Computed values

compound	system	functional	remark	result
the aqueous oxidation of the Ge-Si bond of Ge(SiH3)(OH)2-SiH3 (a cluster model of SiGe) by HO2⁻	1 further explicit water, etchant at 1 mol/L, an alternative to the lowest path found, multistep oxidation	DLPNO-CCSD(T)/CBS//B3LYP-D4 plus ωB97M-V/SMD solvation	this method missed its lab check; with so few waters the barrier may be far off; ωB97M-V's barriers for Ge and SiGe are far above those from measured etch rates	Gibbs free energy of activation ΔG‡ at 25 °C for the greatest climb from the reactants or any previously reached minimum 38.5 kJ mol⁻¹
Si–O bond-breaking reaction of the OH⁻ anion with the silylated oxide or low-κ film model cluster Si(OH)₃-OSi(CH₃)₃ in water	3 extra explicit H2O, [etchant] = 1 M, associative pathway	r²SCAN-D4/SMD//B3LYP-D4	this method missed its lab check	Gibbs free energy of activation ΔG‡ at 25 °C for the greatest climb from the reactants or any previously reached minimum 51.9 kJ mol⁻¹; log10 of the pseudo-first-order Eyring rate constant per bond in s⁻¹ at 25 °C and 1 mol/L etchant 3.7
Si-H bond scission in Si(OSiH₃)(SiH₃)₂-H by OH⁻ with N(CH₃)₄⁺ in aqueous solution (model of silicon's native oxide)	microsolvated by 3 additional H2O, c(preassociated etchant) = 1 mol/L, associative path	ωB97M-V/SMD//B3LYP-D4	this method missed its lab check; rough, as its top isn't a saddle	Gibbs free energy of activation ΔG‡ at 25 °C for the greatest climb from the reactants or any previously reached minimum 34.9 kJ mol⁻¹; common logarithm of the transition-state theory (TST) rate per bond per second with 1 molar pre-associated etchant at 25 °C 6.7
the aqueous oxidation of the Si-Si bond of SiH(SiH3)F-SiH3 (a cluster model of silicon) by HO2⁻	3 further explicit waters, etchant at 1 mol/L, multistep oxidation	ωB97M-V/SMD//B3LYP-D4	this method missed its lab check; another of the molecules may react from a side branch more easily	Gibbs free energy of activation ΔG‡ at 25 °C for the greatest climb from the reactants or any previously reached minimum 32.9 kJ mol⁻¹; log10 of the pseudo-first-order Eyring rate constant per bond in s⁻¹ at 25 °C and 1 mol/L etchant 7.0
aqueous oxidation of the Ge-Ge bond of GeH3-GeH3 (a cluster model of germanium) by peracetic acid with HF	microsolvated by 3 additional waters, 1 M etchant with its components preassociated, oxidation in a single step	PBE0-D3(BJ)/SMD//B3LYP-D4	this method missed its lab check; B3LYP-D4 and ωB97M-V disagree, so the saddle may be misplaced; ωB97M-V's barriers for Ge and SiGe are far above those from measured etch rates	Gibbs free energy of activation ΔG‡ at 25 °C for the greatest climb from the reactants or any previously reached minimum 134.7 kJ mol⁻¹; common logarithm of the transition-state theory (TST) rate per bond per second with 1 molar pre-associated etchant at 25 °C -10.8
the aqueous cleavage of the Si-H bond of SiH(GeH3)2-H (a cluster model of SiGe) by water (helped by NH3)	3 further explicit waters, etchant at 1 mol/L, an alternative to the lowest path found, associative path	r²SCAN-D4/SMD//B3LYP-D4	this method missed its lab check	Gibbs free energy of activation ΔG‡ at 25 °C for the greatest climb from the reactants or any previously reached minimum 85.7 kJ mol⁻¹
the aqueous oxidation of the Ge-Si bond of Ge(OH)3-SiH3 (a cluster model of SiGe) by H2O2 with NH3	3 further explicit waters, etchant at 1 mol/L, its parts already together, multistep oxidation	PBE0-D3(BJ)/SMD//B3LYP-D4	this method missed its lab check; ωB97M-V's barriers for Ge and SiGe are far above those from measured etch rates	Gibbs free energy of activation ΔG‡ at 25 °C for the greatest climb from the reactants or any previously reached minimum 42.8 kJ mol⁻¹; common logarithm of the transition-state theory (TST) rate per bond per second with 1 molar pre-associated etchant at 25 °C 5.3
reaction in which peracetic acid oxidizes the Si–Ge bond of the SiGe model cluster SiF₃–Ge(SiH₃)₃ in water	with 3 more explicit water molecules and 1 mol dm⁻³ etchant, oxidation in more than one step, not the most favourable route found	PBE0-D3(BJ)/SMD//B3LYP-D4	this method missed its lab check; ωB97M-V's barriers for Ge and SiGe are far above those from measured etch rates	Gibbs free energy of activation ΔG‡ at 25 °C for the greatest climb from the reactants or any previously reached minimum 35.2 kJ mol⁻¹
the aqueous cleavage of the Ge-H bond of Ge(GeH3)3-H (a cluster model of germanium) by HF2⁻ with NH4⁺	3 further explicit waters, etchant at 1 mol/L, its parts already together, direct path with no adduct	ωB97M-V/SMD//B3LYP-D4	this method missed its lab check; ωB97M-V's barriers for Ge and SiGe are far above those from measured etch rates	Gibbs free energy of activation ΔG‡ at 25 °C for the greatest climb from the reactants or any previously reached minimum 132.8 kJ mol⁻¹; common logarithm of the transition-state theory (TST) rate per bond per second with 1 molar pre-associated etchant at 25 °C -10.5
oxidation of the Si–H bond in SiH₃-H by H₂SO₅ in aqueous solution	microsolvated by 3 additional waters, 1 M etchant with its components preassociated, oxidation in a single step	DLPNO-CCSD(T)/CBS//B3LYP-D4 plus ωB97M-V/SMD solvation	this method missed its lab check; B3LYP-D4 and ωB97M-V disagree, so the saddle may be misplaced	Gibbs free energy of activation ΔG‡ at 25 °C for the greatest climb from the reactants or any previously reached minimum 126.2 kJ mol⁻¹; common logarithm of the transition-state theory (TST) rate per bond per second with 1 molar pre-associated etchant at 25 °C -9.3
aqueous oxidation of the Si-P bond of SiH2(OH)-PH2 (a cluster model of phosphorus-doped silicon) by H2O2 with HCl	stepwise oxidation, alternative to the lowest path found, 3 added explicit waters, 1 M preassembled etchant	r²SCAN-D4/SMD//B3LYP-D4	this method missed its lab check	Gibbs free energy of activation ΔG‡ at 25 °C for the greatest climb from the reactants or any previously reached minimum 57.0 kJ mol⁻¹
HF together with H₃O⁺ cleaving the Si–H bond of Si(SiH₃)(OH)₂–H in water, a silicon cluster model	associative alternative to the most favorable pathway found, 1 M etchant as a preformed complex, 3 added explicit waters	ωB97M-V/C-PCM//B3LYP-D4	this method missed its lab check	Gibbs free energy of activation ΔG‡ at 25 °C for the greatest climb from the reactants or any previously reached minimum 78.3 kJ mol⁻¹
aqueous-phase oxidation of Ge(OH)₂F-SiH₃ (a cluster representing SiGe) at the Ge-Si bond by the HO₂⁻ ion	with 3 more explicit water molecules and 1 mol dm⁻³ etchant, oxidation in more than one step, not the most favourable route found	PBE0-D3(BJ)/SMD//B3LYP-D4	this method missed its lab check; rough, as a constrained structure stands in for a saddle; ωB97M-V's barriers for Ge and SiGe are far above those from measured etch rates	Gibbs free energy of activation ΔG‡ at 25 °C for the greatest climb from the reactants or any previously reached minimum 70.5 kJ mol⁻¹
Si–N bond cleavage in Si(CH₃)(NH₂)₂-NHSiH₃ (SiCN cluster model) by HO₂⁻ in aqueous solution with the anion's O–O bond left intact	associative alternative to the lowest reaction path identified, at 1 M etchant with 3 more explicit waters	PBE0-D3(BJ)/SMD//B3LYP-D4	this method missed its lab check; ωB97M-V's Si-N barriers are far below those from measured etch rates	Gibbs free energy of activation ΔG‡ at 25 °C for the greatest climb from the reactants or any previously reached minimum 58.4 kJ mol⁻¹
the aqueous cleavage of the Ta-O bond of TaO(OH)2-OTaO(OH)2 (a cluster model of Ta2O5) by HF2⁻ with NH4⁺	3 further explicit waters, etchant at 1 mol/L, its parts already together, a path on which the metal first binds the new group	LC-ωPBE-D3(BJ)/SMD//B3LYP-D4	this method missed its lab check; rough, as its top isn't a saddle; the metal has fewer neighbors than in many solids, so may react far more easily than its film; the metal may hold too few waters; ωB97M-V's barriers on metals are below measured ones; forms with a further bridge, which can be much lower, were left out	Gibbs free energy of activation ΔG‡ at 25 °C for the greatest climb from the reactants or any previously reached minimum 62.6 kJ mol⁻¹; common logarithm of the transition-state theory (TST) rate per bond per second with 1 molar pre-associated etchant at 25 °C 1.8
aqueous cleavage of the Si-N bond of Si(SiH3)3-NHSiH3 (a cluster model of silicon-rich nitride) by F⁻	3 extra explicit H2O, [etchant] = 1 M, associative pathway	LC-ωPBE-D3(BJ)/SMD//B3LYP-D4	this method missed its lab check; the vibrations don't confirm a saddle; ωB97M-V's Si-N barriers are far below those from measured etch rates	Gibbs free energy of activation ΔG‡ at 25 °C for the greatest climb from the reactants or any previously reached minimum 82.9 kJ mol⁻¹; log10 of the pseudo-first-order Eyring rate constant per bond in s⁻¹ at 25 °C and 1 mol/L etchant -1.7